Computed values

- Ag3Au4Al2 (No. 12): DFT-r2SCAN mean interband ε2 from 800 to 2500 nm 50
- Ba2Tb2Co4O11 (P2): r²SCAN+U mean interband ε2 from 800 to 2500 nm 4.3